Relaxed structures from a DFT study of these cases:
- N on O's site with added H near the interface of amorphous Al2O3 on amorphous In3GaZn2O8
- N on O's site near the interface of amorphous Al2O3 on amorphous In3GaZn2O8

They can include metastable forms and reference structures, such as a clean host or a free molecule. Learned potentials proposed many of the starting structures, and made any amorphous part.

A periodic cell (Al52Ga10HIn30NO157Zn20, charge +6), relaxed in HSE06:
271
Lattice="11 0 0 0 11 0 0 0 26.1985" pbc="T T T"
O 7.652 9.383 0.233
O 0.351 10.041 0.24
In 8.182 3.349 0.258
In 2.699 3.828 0.491
Zn 6.816 0.046 0.708
Zn 3.465 0.34 0.693
O 5.672 7.332 0.704
Ga 5.872 5.499 0.992
In 0.121 6.066 1.005
In 9.49 9.05 1.045
O 6.13 2.849 1.117
In 3.596 7.546 1.148
O 9.505 4.593 1.174
O 1.439 7.701 1.215
O 4.005 5.281 1.321
Zn 10.913 3.018 1.459
O 3.345 2.157 1.797
O 3.335 9.688 1.769
Zn 1.366 9.636 2.028
O 9.579 1.907 2.228
O 1.101 4.424 2.212
O 9.71 7.207 2.322
O 5.982 10.963 2.486
O 1.111 0.605 2.61
O 6.794 5.647 2.633
Zn 8.691 5.485 2.718
O 8.994 10.244 2.732
In 5.365 1.994 2.816
Ga 10.374 0.426 3.185
O 4.352 7.236 3.228
Ga 2.406 1.649 3.329
Zn 4.1 5.147 3.254
In 4.39 9.684 3.533
O 0.231 9.369 3.677
Zn 8.993 2.681 3.883
Ga 10.121 7.887 4.006
O 3.83 0.714 4.146
O 7.206 1.798 4.144
O 4.788 3.572 4.138
In 7.414 10.576 4.059
In 0.736 4.777 4.212
O 9.574 4.504 4.296
In 6.443 6.98 4.279
O 1.76 2.825 4.624
O 6.035 9.098 4.666
O 2.713 5.333 4.779
O 0.332 6.748 4.848
O 10.257 1.322 4.852
O 8.505 7.693 4.944
Zn 3.304 7.101 4.95
Zn 1.397 9.54 5.177
O 3.255 8.95 5.261
In 6.404 3.08 5.546
O 6.902 5.116 5.457
In 3.346 3.74 5.917
O 5.085 6.83 5.987
Zn 3.732 0.598 6.149
Zn 0.995 1.716 6.07
O 8.063 10.491 6.051
In 8.795 5.07 6.242
O 1.871 10.997 6.359
In 9.186 1.089 6.624
O 4.773 2.308 6.564
O 10.925 9.044 6.598
O 8.266 2.972 6.676
O 0.053 4.43 6.749
Zn 0.234 7.119 6.749
In 5.025 8.676 6.809
In 8.733 8.691 6.988
Zn 5.847 5.535 7.216
O 2.252 2.735 7.414
O 9.417 6.659 7.459
O 4.698 10.587 7.507
O 10.964 1.072 7.756
N 0.683 4.641 7.808
O 4.151 4.721 7.833
Ga 0.694 10.313 7.77
O 1.191 5.765 7.928
O 6.875 8.754 8.033
O 7.304 4.909 8.269
O 8.367 0.866 8.534
In 6.553 10.872 8.492
In 4.121 2.633 8.673
O 4.258 7.998 8.747
In 7.811 2.957 8.925
O 6.019 1.852 9.03
O 1.68 9.427 8.977
O 9.633 9.485 8.973
In 1.037 2.506 9.14
Zn 8.731 5.867 9.166
In 3.639 6.006 9.366
In 3.627 10.057 9.412
O 2.893 1.073 9.51
O 9.589 4.081 9.522
In 6.124 8.033 10.133
In 9.445 0.302 10.259
O 5.63 10.097 10.274
H 9.91 4.009 10.436
O 1.861 4.055 10.354
O 8.113 7.202 10.443
Ga 9.595 8.342 10.413
O 0.177 1.286 10.559
O 4.536 3.278 10.64
O 5.292 6.206 10.647
Zn 1.485 8.362 10.591
O 10.938 7.176 10.76
O 8.021 1.879 10.902
O 2.573 6.774 10.963
Zn 5.921 1.974 11.058
Zn 1.889 0.536 11.163
O 2.578 9.762 11.547
Ga 3.055 3.348 11.661
In 0.989 5.544 11.72
O 9.546 9.716 11.673
Zn 8.063 6.326 12.245
O 10.585 4.019 12.328
In 4.249 6.636 12.383
O 2.308 1.888 12.475
In 8.928 2.771 12.479
O 5.891 8.257 12.463
O 5.47 1.053 12.646
O 7.704 4.547 12.627
Zn 5.7 10.18 12.588
O 3.155 4.791 12.8
Ga 9.847 9.078 13.389
O 10.124 1.362 13.452
O 8.579 7.685 13.467
In 2.441 9.378 13.618
Ga 0.961 1.567 13.692
O 0.541 8.421 13.719
O 0.677 5.762 13.812
O 3.459 7.584 13.95
Al 10.832 4.284 14.097
Ga 5.865 1.899 14.201
O 7.72 2.369 14.321
O 5.571 3.724 14.265
Al 7.346 4.222 14.34
O 1.454 0.008 14.477
Zn 3.743 4.314 14.548
In 6.898 8.3 14.53
O 6.295 10.281 14.587
O 0.914 3.059 14.75
O 9.294 4.537 14.917
Al 0.633 7.099 14.902
O 9.401 9.958 14.923
In 9.155 1.025 15.33
O 7.139 5.702 15.352
O 2.995 9.322 15.678
O 10.12 7.216 15.824
O 5.233 1.455 15.898
O 3.977 5.739 15.935
Al 3.563 7.592 15.856
Al 8.855 5.967 15.961
O 5.526 7.624 15.968
O 1.843 6.805 16.099
Al 1.796 10.498 16.228
Al 6.11 10.92 16.228
O 2.989 3.488 16.272
Al 9.69 8.905 16.348
Al 5.665 5.812 16.477
Al 1.166 2.653 16.554
O 8.001 8.351 16.569
O 10.352 2.091 16.681
Al 2.302 5.175 16.721
O 7.751 0.357 16.771
O 1.986 1.123 16.829
Al 4.52 2.774 16.945
O 0.261 9.668 16.887
O 0.596 4.321 17.076
O 5.697 4.105 17.209
O 5.463 9.775 17.382
Al 9.724 3.556 17.475
O 8.811 5.106 17.496
Al 6.497 8.217 17.5
O 7.995 2.826 17.84
O 3.762 7.716 17.836
O 6.55 6.346 17.993
Al 7.213 4.395 18.133
O 2.556 10.225 18.157
Al 4.042 9.36 18.332
Al 7.84 1.168 18.351
O 4.147 1.949 18.425
O 2.499 5.283 18.453
Al 0.793 9.556 18.618
Al 2.475 1.073 18.672
O 1.361 2.536 18.745
Al 2.668 6.931 18.97
Al 1.079 4.34 19.105
O 6.412 0.551 19.191
O 10.136 3.456 19.243
O 1.281 7.958 19.173
O 6.779 8.496 19.244
O 10.102 9.033 19.218
O 9.287 0.825 19.321
O 0.754 0.151 19.498
Al 10.836 1.801 19.517
O 0.002 5.694 19.542
Al 7.171 6.775 19.706
Al 4.995 1.486 19.941
O 7.454 4.692 19.888
Al 10.626 7.401 19.935
Al 9.382 5.011 20.034
O 8.879 6.774 20.052
O 4.483 9.32 20.127
Al 9.443 10.297 20.22
Al 6.337 9.943 20.29
O 3.281 0.831 20.384
O 3.418 6.734 20.538
O 5.834 2.791 20.947
O 1.879 4.227 20.856
O 5.907 6.354 20.9
O 7.943 10.165 21.051
O 0.438 1.829 21.233
Al 6.077 4.603 21.308
Al 4.793 7.732 21.268
Al 0.935 0.113 21.367
O 5.498 0.307 21.404
Al 3.737 10.434 21.459
Al 2.944 5.432 21.619
O 2.048 9.75 21.553
O 9.696 4.651 21.741
O 0.115 7.376 21.658
O 10.395 10.34 21.687
O 6.144 8.738 21.94
Al 1.41 3.001 22.023
Al 6.432 1.627 22.206
O 4.362 4.537 22.241
Al 1.692 8.067 22.384
Al 0.133 5.677 22.524
O 8.116 2.077 22.648
O 3.619 8.167 22.597
Al 7.586 9.427 22.602
O 1.895 6.229 22.775
Al 8.666 3.805 22.88
O 7.099 4.694 22.856
O 2.775 2.327 22.981
O 0.632 3.939 23.222
O 3.886 10.813 23.298
O 0.929 0.351 23.434
O 9.033 8.813 23.44
Al 10.509 9.957 23.387
Al 4.171 3.286 23.472
O 7.045 10.898 23.583
O 5.578 2.193 23.69
Al 2.56 0.787 23.845
O 0.76 8.74 23.885
O 10.182 5.858 24.019
Al 8.35 1.103 24.152
Al 4.153 7.829 24.215
Al 5.362 10.692 24.243
Al 6.595 5.679 24.25
O 5.051 6.376 24.286
Al 9.376 7.328 24.381
O 9.198 3.461 24.547
O 9.78 0.186 24.57
O 5.427 9.016 24.745
Al 10.931 3.957 24.796
O 7.66 7.029 24.798
O 4.104 3.306 25.263
Al 0.404 0.666 25.361
O 2.877 8.08 25.403
O 2.223 0.742 25.542
O 7.478 1.585 25.625
Al 5.627 2.33 25.602
Al 1.104 8.457 25.628
O 6.683 4.681 25.73
Al 6.622 8.165 25.707
O 5.134 0.566 25.811
O 0.182 2.387 25.834
O 1.111 4.859 25.817
O 10.336 7.686 25.867

A periodic cell (Al52Ga10HIn30NO157Zn20, charge +5, net moment 1 μB), relaxed in HSE06:
271
Lattice="11 0 0 0 11 0 0 0 26.1985" pbc="T T T"
O 7.66 9.38 0.223
O 0.355 10.045 0.237
In 8.22 3.272 0.357
In 2.716 3.826 0.507
Zn 6.826 0.041 0.734
Zn 3.478 0.37 0.706
O 5.677 7.326 0.704
Ga 5.887 5.497 1.01
In 0.149 6.07 1.046
In 9.495 9.046 1.047
O 6.15 2.8 1.15
O 9.518 4.641 1.133
In 3.597 7.549 1.165
O 1.444 7.718 1.219
O 4.021 5.276 1.334
Zn 10.944 3.051 1.496
O 3.344 2.17 1.808
O 3.317 9.713 1.762
Zn 1.36 9.688 2.025
O 9.489 1.984 2.144
O 1.094 4.45 2.275
O 9.72 7.245 2.323
O 5.981 10.943 2.5
O 1.062 0.705 2.553
Zn 8.706 5.515 2.694
O 6.803 5.657 2.65
O 8.962 10.303 2.678
In 5.36 1.98 2.859
Ga 10.331 0.481 3.138
O 4.326 7.268 3.215
Ga 2.395 1.666 3.346
Zn 4.089 5.137 3.269
In 4.383 9.66 3.524
O 0.213 9.441 3.653
Zn 8.942 2.712 3.855
Ga 10.139 7.923 4.012
O 3.823 0.702 4.122
O 4.821 3.587 4.148
In 7.411 10.555 4.073
O 7.187 1.793 4.178
O 9.557 4.526 4.235
In 0.725 4.801 4.31
In 6.475 6.958 4.323
O 1.79 2.828 4.656
O 6.024 9.077 4.667
O 10.197 1.364 4.788
O 2.736 5.326 4.762
O 0.37 6.832 4.849
Zn 3.273 7.101 4.942
O 8.513 7.766 4.924
O 3.229 8.95 5.25
Zn 1.38 9.568 5.168
O 6.983 5.146 5.529
In 6.39 3.122 5.565
In 3.309 3.805 6.023
O 5.078 6.789 5.977
Zn 3.765 0.619 6.139
Zn 1 1.793 6.104
O 8.037 10.482 6.064
O 1.891 0.052 6.319
In 8.915 5.029 6.255
In 9.157 1.095 6.584
O 4.746 2.326 6.563
O 0.068 4.482 6.556
O 10.923 9.12 6.61
O 8.246 2.974 6.699
Zn 0.303 7.194 6.794
In 5.007 8.662 6.75
In 8.744 8.688 6.995
Zn 5.892 5.539 7.275
O 2.231 2.739 7.519
O 9.453 6.688 7.463
O 4.739 10.565 7.463
O 10.931 1.135 7.687
O 1.401 5.852 7.723
Ga 0.748 10.419 7.73
O 4.196 4.705 7.848
N 0.625 4.777 7.752
O 6.846 8.684 7.993
O 7.341 4.909 8.368
O 8.355 0.871 8.517
In 6.562 10.832 8.495
In 4.078 2.581 8.694
O 4.177 7.98 8.666
In 7.773 2.939 8.935
O 6 1.811 9.043
O 1.617 9.477 8.977
O 9.499 9.485 9.003
In 0.747 2.886 9.068
Zn 8.849 5.846 9.153
In 3.423 6.001 9.285
In 3.639 9.968 9.394
O 3.089 0.936 9.53
O 9.681 3.991 9.568
In 6.107 7.915 9.98
In 9.472 0.328 10.227
O 1.869 4.2 10.337
O 5.678 9.971 10.279
O 0.185 1.398 10.421
O 8.085 7.147 10.434
Ga 9.508 8.355 10.436
H 9.891 3.991 10.522
O 5.156 6.191 10.549
Zn 1.396 8.434 10.598
O 4.508 3.253 10.652
O 10.871 7.199 10.761
O 8.014 1.874 10.897
Zn 1.893 0.618 11.016
Zn 5.861 1.925 11.044
O 2.512 6.862 10.966
Ga 3.022 3.4 11.643
O 2.505 9.808 11.551
In 0.958 5.622 11.741
O 9.554 9.746 11.683
O 10.559 4.039 12.308
Zn 7.985 6.344 12.25
In 4.217 6.669 12.33
O 2.259 1.926 12.413
In 8.9 2.773 12.474
O 5.911 8.156 12.502
Zn 5.734 10.101 12.499
O 5.488 0.979 12.631
O 7.676 4.549 12.639
O 3.142 4.826 12.799
O 10.119 1.369 13.43
Ga 9.844 9.078 13.387
O 8.584 7.681 13.473
In 2.43 9.394 13.6
Ga 0.958 1.563 13.653
O 0.535 8.421 13.735
O 0.657 5.761 13.827
O 3.442 7.591 13.941
Al 10.819 4.274 14.079
Ga 5.86 1.84 14.183
O 7.71 2.348 14.317
O 5.554 3.671 14.268
Al 7.316 4.197 14.342
O 1.453 0.026 14.481
Zn 3.748 4.319 14.529
In 6.88 8.28 14.522
O 6.304 10.267 14.58
O 0.91 3.054 14.727
O 9.289 4.516 14.916
Al 0.629 7.099 14.915
O 9.414 9.958 14.928
In 9.157 1.019 15.316
O 7.129 5.678 15.358
O 2.982 9.319 15.678
O 10.114 7.204 15.836
Al 3.557 7.588 15.84
O 5.234 1.429 15.896
O 3.976 5.73 15.932
Al 8.853 5.946 15.952
O 5.521 7.612 15.979
O 1.842 6.792 16.106
Al 1.788 10.498 16.224
Al 6.121 10.898 16.222
O 2.99 3.474 16.262
Al 9.686 8.899 16.349
Al 1.166 2.645 16.521
Al 5.66 5.803 16.484
O 7.997 8.351 16.572
O 10.355 2.085 16.668
Al 2.309 5.161 16.723
O 7.759 0.348 16.77
O 1.98 1.119 16.843
Al 4.526 2.756 16.932
O 0.259 9.66 16.897
O 0.606 4.3 17.082
O 5.698 4.092 17.211
O 5.466 9.765 17.387
Al 9.731 3.542 17.477
O 8.814 5.092 17.492
Al 6.497 8.207 17.503
O 8 2.814 17.846
O 3.762 7.708 17.84
O 6.553 6.332 17.999
Al 7.217 4.384 18.135
O 2.559 10.221 18.168
Al 4.042 9.352 18.335
Al 7.85 1.155 18.351
O 4.157 1.941 18.423
O 2.506 5.269 18.457
Al 0.8 9.547 18.628
Al 2.483 1.07 18.679
O 1.371 2.523 18.78
Al 2.674 6.919 18.976
Al 1.087 4.325 19.113
O 6.422 0.539 19.193
O 10.139 3.442 19.247
O 1.288 7.946 19.18
O 6.785 8.482 19.248
O 10.111 9.019 19.231
O 9.296 0.815 19.326
O 0.754 0.135 19.522
Al 10.846 1.79 19.537
O 0.007 5.68 19.54
Al 7.179 6.761 19.712
Al 5.008 1.479 19.942
O 7.462 4.682 19.892
Al 10.635 7.387 19.944
Al 9.39 4.996 20.042
O 8.887 6.76 20.061
O 4.49 9.308 20.131
Al 9.458 10.289 20.23
Al 6.347 9.93 20.295
O 3.295 0.825 20.386
O 3.424 6.721 20.546
O 1.875 4.224 20.878
O 5.915 6.342 20.907
O 5.844 2.78 20.955
O 7.954 10.153 21.053
O 0.44 1.819 21.253
Al 6.089 4.592 21.326
Al 4.803 7.722 21.275
Al 0.941 0.101 21.394
O 5.508 0.297 21.403
Al 3.75 10.43 21.462
Al 2.951 5.423 21.634
O 2.063 9.738 21.56
O 9.71 4.636 21.749
O 0.128 7.356 21.667
O 10.401 10.323 21.703
O 6.157 8.732 21.941
Al 1.411 2.993 22.046
Al 6.445 1.611 22.216
O 4.371 4.527 22.251
Al 1.704 8.056 22.398
Al 0.142 5.66 22.544
O 8.129 2.075 22.638
O 3.632 8.144 22.61
Al 7.595 9.428 22.612
O 1.904 6.216 22.795
Al 8.682 3.798 22.901
O 7.113 4.686 22.874
O 2.786 2.322 22.992
O 0.634 3.926 23.253
O 3.902 10.806 23.302
O 0.948 0.341 23.427
Al 10.515 9.948 23.405
Al 4.185 3.278 23.487
O 9.036 8.802 23.457
O 7.058 10.909 23.578
O 5.593 2.188 23.696
Al 2.575 0.778 23.851
O 0.773 8.734 23.892
O 10.171 5.832 24.028
Al 8.376 1.133 24.161
Al 4.171 7.808 24.227
Al 6.612 5.644 24.292
O 5.071 6.354 24.301
Al 5.379 10.69 24.254
Al 9.381 7.312 24.401
O 9.797 0.194 24.57
O 9.2 3.405 24.564
O 5.445 9.006 24.738
Al 10.925 3.947 24.831
O 7.67 7.006 24.823
O 4.124 3.3 25.276
Al 0.415 0.669 25.381
O 2.89 8.065 25.407
O 2.233 0.739 25.543
O 7.484 1.568 25.632
Al 5.656 2.331 25.62
Al 1.115 8.45 25.639
Al 6.633 8.157 25.713
O 5.143 0.563 25.816
O 6.704 4.637 25.768
O 1.122 4.851 25.843
O 0.194 2.384 25.867
O 10.352 7.683 25.868

A periodic cell (Al52Ga10HIn30NO157Zn20, charge +4, net moment 2 μB), relaxed in HSE06:
271
Lattice="11 0 0 0 11 0 0 0 26.1985" pbc="T T T"
O 0.257 9.993 0.23
O 7.521 9.381 0.264
In 8.228 3.341 0.385
In 2.588 3.788 0.574
Zn 6.785 0.136 0.65
Zn 3.497 0.376 0.679
O 5.561 7.161 0.668
O 9.163 5.027 0.961
Ga 5.781 5.276 1.028
In 10.982 5.988 1.028
In 9.376 9.012 0.998
In 3.47 7.419 1.058
O 6.004 3.116 1.184
O 1.296 7.643 1.163
O 3.896 5.213 1.371
Zn 10.998 2.579 1.604
O 3.219 9.709 1.675
O 3.25 2.112 1.846
O 9.156 2.176 1.88
Zn 1.313 9.611 1.921
O 0.902 4.238 2.239
O 9.647 7.32 2.327
O 5.899 0.067 2.383
O 0.843 0.878 2.516
Zn 8.527 5.545 2.69
O 8.943 10.267 2.706
In 5.294 2.041 2.802
O 6.601 5.701 2.772
O 3.835 7.298 3.127
Zn 4.122 5.228 3.343
Ga 10.384 0.165 3.39
Ga 2.337 1.588 3.397
In 4.273 9.512 3.434
Zn 8.763 2.618 3.688
O 0.292 9.486 3.715
Ga 10.148 7.937 3.98
In 7.292 10.586 4.01
O 3.671 0.505 4.121
O 4.784 3.589 4.123
O 9.386 4.439 4.102
O 7.036 1.759 4.192
In 0.594 4.529 4.299
O 6.046 8.965 4.252
In 6.633 6.967 4.527
Zn 2.404 7.146 4.453
O 9.958 1.31 4.726
O 2.64 5.238 4.701
O 0.458 6.847 4.689
O 1.729 2.639 4.784
O 8.601 7.79 4.963
O 3.08 8.825 5.201
Zn 1.288 9.567 5.431
In 6.219 3.089 5.587
O 7.007 5.059 5.692
Zn 3.738 0.506 6.094
O 7.874 10.429 6.097
In 3.114 3.947 6.179
O 0.074 4.604 6.336
In 9.008 4.692 6.258
O 5.589 7.085 6.333
Zn 1.145 1.685 6.379
O 4.479 2.298 6.493
In 9.108 1.012 6.604
O 8.033 2.832 6.732
Zn 0.089 6.606 6.702
O 10.873 9.017 6.703
O 1.928 10.898 6.66
In 4.324 8.51 6.85
In 8.752 8.586 6.991
O 2.697 6.712 7.121
Zn 6.041 5.568 7.378
O 9.251 6.532 7.442
O 4.724 10.444 7.405
O 10.871 1.042 7.697
O 2.043 2.921 7.692
O 4.337 4.61 7.932
N 1.723 6.843 7.863
Ga 0.545 10.235 8.047
In 6.577 10.76 8.256
O 7.286 8.78 8.449
O 8.346 0.774 8.555
In 4.011 2.525 8.605
O 5.938 1.761 8.925
In 7.742 2.873 8.942
O 9.544 3.973 8.95
O 6.882 4.867 8.999
O 3.911 8.286 8.95
In 0.392 3.059 9.065
O 10.018 9.553 9.127
Zn 8.685 5.748 9.184
H 4.615 7.745 9.443
O 1.68 9.81 9.524
O 3.191 1.107 9.835
Zn 2.085 7.696 9.776
In 3.88 10.204 9.868
In 4.749 5.189 9.968
In 9.31 0.261 10.329
O 5.971 10.306 10.348
O 10.874 1.533 10.442
O 1.696 3.867 10.441
O 5.533 7.016 10.401
Ga 10.189 8.309 10.483
In 7.034 8.408 10.529
Zn 1.48 0.532 10.615
O 8.73 7.1 10.608
O 4.526 3.283 10.664
O 0.538 7.174 10.808
Zn 5.907 1.66 10.933
O 7.945 1.869 10.931
O 3.108 6.36 10.923
Ga 2.9 2.927 11.563
O 9.608 9.632 11.716
In 1.37 5.452 11.867
O 3.654 9.533 11.936
In 4.396 7.483 12.173
O 2.099 1.408 12.259
In 8.972 2.877 12.37
O 10.417 4.412 12.424
Zn 8.884 6.062 12.387
O 7.72 4.587 12.628
O 6.265 8.47 12.565
O 5.33 1.216 12.688
O 2.86 4.246 12.826
Zn 5.488 10.313 12.785
O 10.034 1.351 13.346
Ga 9.908 9.061 13.455
Ga 0.873 1.458 13.601
O 8.779 7.578 13.591
In 2.461 9.438 13.661
O 0.607 8.434 13.784
O 0.857 5.758 13.996
O 3.469 7.55 13.957
Ga 5.86 2.063 14.189
Al 10.873 4.354 14.176
O 7.722 2.448 14.325
O 5.603 3.879 14.313
Al 7.385 4.306 14.34
Zn 3.766 4.49 14.414
O 1.374 10.981 14.531
O 0.855 2.97 14.639
In 7.059 8.345 14.568
O 6.291 10.303 14.629
O 9.336 4.604 15.009
Al 0.694 7.144 15.002
O 9.383 9.971 14.953
In 9.114 1.075 15.279
O 7.19 5.771 15.383
O 3.044 9.381 15.697
O 5.228 1.535 15.874
O 3.991 5.777 15.919
O 10.189 7.272 15.941
Al 3.614 7.638 15.857
O 5.557 7.677 15.95
Al 8.88 6.059 16.024
O 2.965 3.534 16.225
O 1.903 6.905 16.207
Al 6.086 10.996 16.229
Al 1.812 10.535 16.262
Al 1.177 2.681 16.439
Al 5.685 5.856 16.448
Al 9.717 8.959 16.416
O 10.347 2.115 16.628
O 8.029 8.364 16.612
Al 2.322 5.207 16.696
O 7.742 0.402 16.756
O 1.997 1.176 16.826
Al 4.498 2.85 16.908
O 0.28 9.73 16.912
O 0.598 4.344 16.968
O 5.689 4.163 17.206
Al 9.73 3.603 17.397
O 5.457 9.836 17.384
O 8.821 5.167 17.548
Al 6.476 8.263 17.501
O 7.994 2.881 17.794
O 3.806 7.759 17.861
O 6.539 6.401 17.986
Al 7.203 4.442 18.123
O 2.555 10.285 18.162
Al 7.836 1.229 18.325
Al 4.039 9.414 18.335
O 4.153 2.026 18.4
O 2.486 5.308 18.439
Al 0.799 9.619 18.639
Al 2.49 1.156 18.663
O 1.366 2.585 18.77
Al 2.656 6.968 18.943
Al 1.062 4.375 19.094
O 6.405 0.619 19.163
O 10.147 3.497 19.167
O 1.28 8.015 19.164
O 6.756 8.552 19.247
O 10.08 9.083 19.179
O 9.273 0.871 19.302
O 10.985 5.754 19.442
O 0.731 0.198 19.516
Al 10.828 1.847 19.5
Al 7.149 6.822 19.7
Al 5.002 1.568 19.926
O 7.43 4.751 19.869
Al 9.368 5.053 19.937
Al 10.606 7.443 19.889
O 8.864 6.821 20.018
O 4.462 9.387 20.127
Al 9.409 10.338 20.2
Al 6.31 10.016 20.279
O 3.289 0.909 20.356
O 3.373 6.784 20.537
O 5.816 2.871 20.93
O 1.801 4.301 20.875
O 5.876 6.418 20.89
O 7.912 10.216 21.041
O 0.382 1.878 21.233
Al 6.067 4.663 21.307
Al 4.755 7.79 21.274
Al 0.879 0.165 21.396
O 5.495 0.398 21.379
Al 3.727 10.524 21.441
O 2.03 9.831 21.543
O 9.747 4.632 21.612
Al 2.886 5.498 21.633
O 0.085 7.427 21.607
O 10.35 10.358 21.674
Al 1.333 3.061 22.029
O 6.081 8.824 21.963
Al 6.419 1.727 22.23
O 4.3 4.591 22.234
Al 1.64 8.127 22.36
Al 0.046 5.721 22.485
O 8.091 2.235 22.635
O 3.549 8.217 22.582
Al 7.507 9.555 22.619
O 7.112 4.809 22.825
O 1.806 6.275 22.786
Al 8.737 4.013 22.927
O 2.697 2.37 22.983
O 0.558 3.976 23.261
O 3.889 10.886 23.271
O 0.887 0.391 23.41
O 8.923 8.859 23.441
Al 10.399 9.973 23.373
Al 4.079 3.356 23.48
O 6.999 0.038 23.578
O 5.53 2.349 23.667
Al 2.531 0.807 23.831
O 9.808 5.836 23.777
O 0.685 8.787 23.851
Al 8.398 1.362 24.178
Al 6.497 5.698 24.238
O 4.972 6.438 24.197
Al 4.082 7.89 24.198
Al 9.196 7.33 24.345
Al 5.337 10.784 24.277
O 9.728 0.238 24.553
O 9.241 3.297 24.558
O 7.52 7.048 24.837
O 5.318 9.091 24.814
Al 10.977 3.732 24.863
Al 0.397 0.567 25.335
O 3.97 3.358 25.269
O 2.759 8.023 25.355
O 2.207 0.593 25.513
O 7.395 1.698 25.632
Al 5.636 2.577 25.571
O 6.531 4.533 25.589
Al 0.982 8.388 25.583
O 5.103 0.735 25.787
O 1.006 4.815 25.832
O 10.237 7.654 25.769
Al 6.48 8.148 25.768
O 0.271 2.267 25.88
